Simulation summary

compound, system, method, remark, "defect formation energy at the electrode Fermi level, referenced to Cl2 and O2 molecules [eV]"
Cl on O's site in a stack of amorphous Al2O3 between Ru(0001) electrodes, "8.4 Å from the electrode's outer plane at interface 1, in the amorphous Al2O3, at a site bonded to 3 Al, 10.5×10¹³ per cm²", DFT (r2SCAN), one site in one model; includes another atom's leaving its site; includes a wider rearrangement of the stack; a lone defect's would differ; not checked against measurements, 1.23
Cl-for-O substitution in amorphous HfO2 and amorphous SiO2 sandwiched between TiN(001) electrodes with 1.7 extra O per nm², "11.3 Å from the electrode's outer plane at interface 1 (with the amorphous HfO2) and 0.9 Å from the boundary between the oxides, in the amorphous HfO2, at a site bonded to 3 Hf, 8.6×10¹³ per cm²", LAK, one site in one model; includes a wider rearrangement of the stack; a lone defect's would differ; not checked against measurements, 2.87